| crystal | symmetry | method | ΔH<sub>f</sub> [eV atom⁻¹] |
|---|---|---|---|
| Pb3Mg2Se5 | R-3m | MACE-MPA-0 (machine-learned potential) | -0.80 |